First-principles data

Crystal & Space group & System & Method & Result \\
\hline
TeSe & P4/nmm & wavelength: 633, thickness: 10 & DFT-r2SCAN & colour coordinate a* 21; colour coordinate b* -14; chroma 25; flat-surface solar absorptance 31 %; luminous transmittance in daylight (10 nm film) 40 %; spectral width of the hyperbolic region 1.44 eV \\
strontium aluminum rhodium oxide (Sr$_2$AlRhO$_6$) & Fm$\bar{3}$m & wavelength: 555, thickness: 200 & DFT-PBEsol & colour coordinate a* 0.00; colour coordinate b* -3; chroma 3; flat-surface solar absorptance 69 %; luminous transmittance in daylight (200 nm film) 12 % \\
Cs3Ge & P1 & wavelength: 555, thickness: 200 & DFT-r2SCAN & colour coordinate a* -2; colour coordinate b* -12; chroma 12; flat-surface solar absorptance 72 %; luminous transmittance in daylight (200 nm film) 6 %; spectral width of the hyperbolic region 0.00 eV \\
scandium zirconium nitride (Sc$_{20}$Zr$_7$N$_{26}$) & R3m & wavelength: 555, thickness: 200 & DFT-PBEsol & colour coordinate a* 2; colour coordinate b* -21; chroma 22; flat-surface solar absorptance 51 %; luminous transmittance in daylight (200 nm film) 7 %; spectral width of the hyperbolic region 0.00 eV \\
scandium hafnium nitride (Sc$_2$Hf$_5$N$_8$) & I4/mmm & wavelength: 633, thickness: 10 & DFT-PBEsol & colour coordinate a* -8; colour coordinate b* -14; chroma 16; flat-surface solar absorptance 53 %; luminous transmittance in daylight (10 nm film) 69 %; spectral width of the hyperbolic region 0.12 eV \\
WNbSr$_2$O$_5$N & Pmmm & wavelength: 633, thickness: 10 & DFT-r2SCAN & colour coordinate a* 44; colour coordinate b* 70; chroma 82; flat-surface solar absorptance 36 %; luminous transmittance in daylight (10 nm film) 96 %; spectral width of the hyperbolic region 0.06 eV \\
Li-Mg-Ga compound Li$_2$MgGa & F$\bar{4}$3m & wavelength: 633, thickness: 10 & DFT-PBEsol & colour coordinate a* -11; colour coordinate b* -13; chroma 17; flat-surface solar absorptance 33 %; luminous transmittance in daylight (10 nm film) 15 %; spectral width of the hyperbolic region 0.00 eV \\
lithium copper sulfide (Li$_3$CuS$_8$) & P2$_1$/c & wavelength: 633, thickness: 10 & DFT-r2SCAN & colour coordinate a* 30; colour coordinate b* -6; chroma 30; flat-surface solar absorptance 59 %; luminous transmittance in daylight (10 nm film) 88 %; spectral width of the hyperbolic region 0.00 eV \\
Cs-Pt-In compound Cs$_9$Pt$_3$In$_5$ & P$\bar{6}$m2 & wavelength: 633, thickness: 10 & DFT-r2SCAN & colour coordinate a* 0.00; colour coordinate b* 3; chroma 3; flat-surface solar absorptance 62 %; luminous transmittance in daylight (10 nm film) 67 %; spectral width of the hyperbolic region 0.00 eV \\
Hf$_2$ScK$_6$Te$_6$Cl$_3$ & P$\bar{3}$1m & wavelength: 555, thickness: 200 & r2SCAN+rVV10 & colour coordinate a* 0.00; colour coordinate b* 12; chroma 12; flat-surface solar absorptance 77 %; luminous transmittance in daylight (200 nm film) 3 %; spectral width of the hyperbolic region 0.60 eV \\
iron tungsten oxide (FeW$_2$O$_6$) & Immm & wavelength: 633, thickness: 10 & DFT-r2SCAN & colour coordinate a* 47; colour coordinate b* 10; chroma 48; flat-surface solar absorptance 46 %; luminous transmittance in daylight (10 nm film) 89 %; spectral width of the hyperbolic region 0.00 eV \\
LiPo4Te3 & Pbam & wavelength: 633, thickness: 10 & DFT-r2SCAN & colour coordinate a* 0.00; colour coordinate b* 1; chroma 1; flat-surface solar absorptance 6 %; luminous transmittance in daylight (10 nm film) 39 %; spectral width of the hyperbolic region 0.00 eV \\
tetragonal AlBiLaO$_4$Sr$_2$ & #129 & wavelength: 633, thickness: 10 & DFT-PBEsol & colour coordinate a* 3; colour coordinate b* -15; chroma 15; flat-surface solar absorptance 57 %; luminous transmittance in daylight (10 nm film) 88 %; spectral width of the hyperbolic region 1.48 eV \\
Bi5Ga2O5F6 & P4/mmm & wavelength: 555, thickness: 200 & DFT-r2SCAN & colour coordinate a* 8; colour coordinate b* -8; chroma 11; flat-surface solar absorptance 70 %; luminous transmittance in daylight (200 nm film) 3 %; spectral width of the hyperbolic region 0.63 eV \\
sodium barium oxide (NaBa$_3$O$_2$) & Pmmn & wavelength: 633, thickness: 10 & DFT-r2SCAN & colour coordinate a* -2; colour coordinate b* 34; chroma 34; flat-surface solar absorptance 59 %; luminous transmittance in daylight (10 nm film) 77 %; spectral width of the hyperbolic region 0.01 eV \\